{"formula": "Ti2GaGe3", "sg": "Amm2", "xc": "r2SCAN", "magnetic moment [Bohr magnetons per atom]": 0.00}
{"formula": "hexagonal Nb2Mn3Co", "sg": "P6_3/mmc, hexagonal", "xc": "r2SCAN", "magnetic moment [Bohr magnetons per atom]": 0.00}
{"formula": "tetragonal AgZn2AlTe4", "sg": "I-4, tetragonal", "xc": "HSE06", "magnetic moment [Bohr magnetons per atom]": 0.00}
{"formula": "monoclinic Mg3Si4O10(O2)", "sg": "Cc, monoclinic", "xc": "r²SCAN+rVV10", "magnetic moment [Bohr magnetons per atom]": 0.00}
{"formula": "Pr5Sn3", "sg": "I4/mcm", "xc": "r2SCAN", "remark": "4f moments left out; the magnetic order is undecided", "magnetic moment [Bohr magnetons per atom]": 0.41}
{"formula": "hexagonal CaGa2P2", "sg": "P6_3/mmc, hexagonal", "xc": "r2SCAN", "magnetic moment [Bohr magnetons per atom]": 0.00}
{"formula": "cubic Mo3Zn2N", "sg": "P4_132, cubic", "xc": "HSE06", "magnetic moment [Bohr magnetons per atom]": 0.00}
{"formula": "Mg2CoTa2O8", "sg": "C2/c", "xc": "r²SCAN+U", "remark": "the magnetic order is undecided", "magnetic moment [Bohr magnetons per atom]": 0.23}
{"formula": "Ca3Ni4Si4", "sg": "Immm", "xc": "r2SCAN", "magnetic moment [Bohr magnetons per atom]": 0.00}
{"formula": "B33 ZrNi", "xc": "r2SCAN", "magnetic moment [Bohr magnetons per atom]": 0.00}
{"formula": "K2NiF4-type Ba2PbO4", "xc": "r²SCAN0", "magnetic moment [Bohr magnetons per atom]": 0.00}
{"formula": "Zn5Se4S", "sg": "Imm2", "xc": "r²SCAN+rVV10", "magnetic moment [Bohr magnetons per atom]": 0.00}
{"formula": "orthorhombic CsHgI3", "sg": "Pmma, orthorhombic", "xc": "r²SCAN+rVV10", "magnetic moment [Bohr magnetons per atom]": 0.00}
{"formula": "monoclinic GaAl2As3", "sg": "Cc, monoclinic", "xc": "r2SCAN", "magnetic moment [Bohr magnetons per atom]": 0.00}
{"formula": "trigonal Mg7Tl2", "sg": "P-31m, trigonal", "xc": "r2SCAN", "magnetic moment [Bohr magnetons per atom]": 0.00}
{"formula": "rhombohedral Bi2Sb2Te3", "sg": "R-3m, rhombohedral", "xc": "r²SCAN+rVV10", "magnetic moment [Bohr magnetons per atom]": 0.00}
{"formula": "Cu2CdSnTe2Se2", "sg": "C2", "xc": "r²SCAN+rVV10", "magnetic moment [Bohr magnetons per atom]": 0.00}
{"formula": "chalcopyrite MgSiP2", "sg": "I-42d, tetragonal", "xc": "r²SCAN+rVV10", "magnetic moment [Bohr magnetons per atom]": 0.00}
{"formula": "cubic YAg3O4", "sg": "Pm-3n, cubic", "xc": "r2SCAN", "magnetic moment [Bohr magnetons per atom]": 0.00}
{"formula": "orthorhombic CaBi2Se4", "sg": "Pnma, orthorhombic", "xc": "r2SCAN", "magnetic moment [Bohr magnetons per atom]": 0.00}
{"formula": "tetragonal HfSiS", "sg": "P4/nmm, tetragonal", "xc": "r2SCAN", "magnetic moment [Bohr magnetons per atom]": 0.00}
{"formula": "rhombohedral ZnInGaO4", "sg": "R3m, rhombohedral", "xc": "r²SCANh", "magnetic moment [Bohr magnetons per atom]": 0.00}
{"formula": "MoMn2B4", "sg": "Immm", "xc": "r2SCAN", "magnetic moment [Bohr magnetons per atom]": 0.61}
{"formula": "1T-HfTe2", "sg": "P-3m1", "xc": "rev-vdW-DF2", "magnetic moment [Bohr magnetons per atom]": 0.00}
{"formula": "Ir2TiAl", "sg": "I4/mmm", "xc": "r2SCAN", "remark": "the magnetic order is undecided", "magnetic moment [Bohr magnetons per atom]": 0.20}
{"formula": "tetragonal Ti8Si", "sg": "I4/mmm, tetragonal", "xc": "r2SCAN", "magnetic moment [Bohr magnetons per atom]": 0.00}
{"formula": "tetragonal FeCo4", "sg": "I4/m, tetragonal", "xc": "r2SCAN", "magnetic moment [Bohr magnetons per atom]": 2.01, "measured": "Fe0.2Co0.8 (alloy): saturation moment per atom 1.95 μB"}
{"formula": "rhombohedral Sr2Mg2Cd15", "sg": "R-3m, rhombohedral", "xc": "r2SCAN", "magnetic moment [Bohr magnetons per atom]": 0.00}
{"formula": "rhombohedral NaLuS2", "sg": "R-3m, rhombohedral", "xc": "HSE06", "magnetic moment [Bohr magnetons per atom]": 0.00}
{"formula": "monoclinic Dy2MgTiO6", "sg": "P2_1/c, monoclinic", "xc": "r²SCAN+rVV10", "remark": "4f moments left out", "magnetic moment [Bohr magnetons per atom]": 0.00}
{"formula": "cubic ThSb", "sg": "Fm-3m, cubic", "xc": "r²SCAN+rVV10", "magnetic moment [Bohr magnetons per atom]": 0.00}
{"formula": "cubic CuIn2Se4", "sg": "Fd-3m, cubic", "xc": "r²SCAN+rVV10", "magnetic moment [Bohr magnetons per atom]": 0.00}